DFT results

zinc-blende ZnO by PBEsol => calculated bandgap energy 0.60 eV [lab value: band gap = 3.27 eV (zinc blende)]